DFT results

When Ni2N (space group P4/mmm) is calculated with DFT (r2SCAN), the density is 7.79 g/cm³, the energy above competing phases is 95 meV/atom, the cohesive energy is 4.61 eV/atom and the states at Fermi level is 0.66 per eV per atom.

When LaScGe (space group Pnma) is calculated with DFT (r2SCAN), the density is 5.49 g/cm³, the energy above competing phases is 16 meV/atom, the cohesive energy is 4.76 eV/atom and the states at Fermi level is 0.41 per eV per atom.

We ran r²SCAN+U on CaLaVTcO₆ (space group Pc) and found that its density is 5.91 g/cm³.

When Ti₅VGe₂B (space group Amm2) is calculated with DFT (r2SCAN), the density is 5.66 g/cm³, the energy above competing phases is 8 meV/atom, the cohesive energy is 5.33 eV/atom and the states at Fermi level is 0.39 per eV per atom.

We ran optB86b-vdW on ZrNBr (space group Pmmn) and found that its density is 4.75 g/cm³ and its energy above competing phases is 48 meV/atom.

When C11b NbSi₂ is calculated with DFT (r2SCAN), the density is 5.63 g/cm³, the energy above competing phases is 116 meV/atom, the cohesive energy is 5.68 eV/atom and the states at Fermi level is 0.28 per eV per atom. In experiments on NbSi2 (C40, P6222), the density is 5.66 g/cm³.

When Lu₂PaS₄ (space group P2/m) (no spin) is calculated with DFT (r2SCAN), the density is 7.46 g/cm³, the cohesive energy is 5.92 eV/atom and the states at Fermi level is 0.982 per eV per atom.

When CeNi₄Tl (space group F4̄3m) is calculated with DFT (r2SCAN), the density is 10.85 g/cm³, the energy above competing phases is 61 meV/atom, the cohesive energy is 4.34 eV/atom and the states at Fermi level is 1.11 per eV per atom.

When LaTeCl (space group P4/nmm) is calculated with r²SCAN+rVV10, the density is 5.89 g/cm³, the energy above competing phases is -24 meV/atom and the cohesive energy is 5.05 eV/atom.

We ran DFT (r2SCAN) on Ba2Cd15Zn2 (space group R-3m) and found that its density is 7.71 g/cm³, its energy above competing phases is 57 meV/atom, its cohesive energy is 1.38 eV/atom and its states at Fermi level is 0.38 per eV per atom.

When YbMgGe (space group P6̄2m) is calculated with DFT (r2SCAN), the density is 6.76 g/cm³, the cohesive energy is 3.21 eV/atom and the states at Fermi level is 0.10 per eV per atom.

When double perovskite Sr₂CrSbO₆ (space group C2/m) is calculated with DFT (r2SCAN), the density is 6.04 g/cm³, the energy above competing phases is -34 meV/atom and the cohesive energy is 5.23 eV/atom.